Simulation summary

[MACE-MPA-0+D3(BJ) (machine-learned potential)] trigonal Sn2As2Se5 (space group P-3m1, trigonal): V/N = 24.0 Å³ per atom
[GGA-PBEsol] orthorhombic intermetallic Cr6Ni3Pt (space group Amm2, orthorhombic), P = 8 GPa: V/N = 11.0 Å³ per atom
[r²SCAN] Ba5B3O9F (space group Cm): ⟨d_NN⟩ (Ba site, 6-fold coordination) = 2.706 Å
[GGA-PBEsol] monoclinic intermetallic RhCoNi2Pt2 (space group Cm, monoclinic): average DOS within approximately ±0.2 eV of the Fermi level = 1.357 states/eV per atom, spin polarisation of the electronic states near the Fermi level = -48.80 %, highest spin moment of any atom = 1.988 μB
[GGA-PBEsol] monoclinic Sr2CaMgCu4Sb4 (space group C2/m, monoclinic): average DOS within approximately ±0.4 eV of the Fermi level = 0.115 states/eV per atom
[TPSS] WFe3 (space group P4/mmm): magnetic moment = 1.54 μB per atom
[PBEsol+DMFT] tetragonal intermetallic Co4AuSn5 (space group P4/mmm, tetragonal): maximum PM-phase persistent d-shell moment = 0.337 μB, max. instantaneous d moment = 1.379 μB, quasiparticle mass enhancement = 1.529
[LDA] triclinic C20H10N2 (space group P-1, triclinic), P = 4.5 GPa: harmonic mean of the directional hole effective masses = 2.221 m_e
[LDA] monoclinic Te2AsPCl2 (space group Cm, monoclinic) (remark: doubtful: it includes the strain energy of another functional's geometry): ΔH_f = -0.36 eV atom⁻¹
[PET-OMAD-S+D3(BJ) (machine-learned potential)] MgZn5S6 (space group C222), -1% uniaxial strain along [001]: V/N = 19.1 Å³ per atom
[MACE-MPA-0 (machine-learned potential)] triclinic Cd2Zn2Hg2S3Se3 (space group P1, triclinic), P1 ordered phase, 56% dissimilar pairs: ΔH_f = -0.50 eV atom⁻¹
[LDA] MnFe3Co3Pt (space group P4mm) (remark: not the ground state; doubtful): V/N = 10.6 Å³ per atom